DFT results

Formula & System & Functional & Remark & Result \\
\hline
bare GaP(110) & etch step COF2(g) → COF (on 1 P) + F (on 1 Ga) (COF2 breaking its C-F bond), 1.25 nm² cell & rev-vdW-DF2//r2SCAN+rVV10 & not checked against measurements & energy of the product relative to the separated reactants -1.19 eV \\
reaction SiH4* → SiH3* + H* on Si-terminated PtSi(011) (axes b < a < c) precovered with 17.7 Pt per nm² & slab cell with a surface area of 1.58 nm² & r2SCAN+rVV10//rev-vdW-DF2 & not checked against measurements; an adsorbed state may be short-lived; it may split as it lands; a bond is so stretched that an adsorbate may be little more than its pieces & ΔE_r (each adsorbed species calculated separately) -2.02 eV \\
GaN(0001), 3/4 OH- and 1/4 H2O-terminated at the surface Ga atoms & reaction O-H* + InMe3 → O-InMe2* + CH4 (first ligand exchange), in-plane supercell area 1.05 nm² & HSE06-D3(BJ)//r2SCAN+rVV10 & not checked against measurements; the polar slab has an unscreened field & reaction energy at the most stable site found, from separated reactants to separated products -2.20 eV \\
surface reaction Ru(C2H4)Cl(CO)3_ads → RuCl(CO)3_ads + C2H4_ads at the Al/Ru-terminated (110) surface of RuAl & - & optB88-vdW//rev-vdW-DF2 & this method puts whole depositions too far uphill; a ligand is bound by another atom than usual & ΔE_r (each adsorbed species calculated separately) -0.20 eV \\
HCOOH* → CHOH* + O* on acac-precovered Ir(211) (1.6 acac/nm²) & 1.82 nm² cell, acac: acetylacetonate & optB88-vdW//rev-vdW-DF2 & not checked against measurements; the layer rearranges into a lower form than its reference; the layer has a lower arrangement that the search missed; the search may have missed a lower arrangement of the layer & ΔE_r (each adsorbed species calculated separately) -0.61 eV \\
reaction AlCpCl2* → AlCl2* + (Cp)* on Al-terminated NiAl(100) & - & rev-vdW-DF2 & this method puts whole depositions too far uphill; an adsorbate's ring lies on the surface, and has nearly left its metal & ΔE_r (each adsorbed species calculated separately) -0.41 eV \\
the reaction Rh(MeCp)(chd)* + H* → Rh(chd)* + MeCpH* on Rh(100) & MeCpH: 1-methylcyclopentadiene, chd: 1,3-cyclohexadiene & optB88-vdW//rev-vdW-DF2 & this method puts whole depositions too far uphill; an adsorbed state has a lower form, perhaps behind a barrier & ΔE_r (each adsorbed species calculated separately) -2.20 eV \\
SiHCl3(ads) → SiHCl2(ads) + Cl(ads) on Si-terminated Mo3Si(110) at an Cl precoverage of 8.9 nm⁻² & slab cell with a surface area of 1.35 nm² & optB88-vdW//rev-vdW-DF2 & not checked against measurements; the layer rearranges into a higher form than its reference, and a lower one may exist & ΔE_r (each adsorbed species calculated separately) 2.27 eV \\